Calculated properties

BaInAlO4 (I4mm) | SevenNet-l3i5 (machine-learned potential) | formation energy: -2.2 eV per atom
Ga2Al4N5P (P3m1) | HSE06 hybrid DFT (remark: doubtful: it includes the strain energy of another functional's geometry) | formation energy: -0.9 eV per atom
CoGaO3 (P6_3/mmc) | r2SCAN meta-GGA | formation energy: -1.6 eV per atom
AlYCu2 (Fm-3m) | OFR2 | formation energy: -0.4 eV per atom
Sr2CoO3Cl (P4/nmm), ferromagnetic configuration | GGA-PBEsol | formation energy: -2.2 eV per atom
Ag7AuIn2Sb (Cm) | r2SCAN+SOC (remark: doubtful: it includes the strain energy of another functional's geometry) | formation energy: 0.0 eV per atom
KHgCl3 (Pm-3m) | vdW-DF3-opt2 | formation energy: -1.2 eV per atom; vs observed: KHgCl3 (phase not stated): formation enthalpy = -671.1 kJ/mol
Ti2FeCo9 (P4/mmm) | optPBE-vdW (remark: doubtful: it includes the strain energy of another functional's geometry) | formation energy: -0.2 eV per atom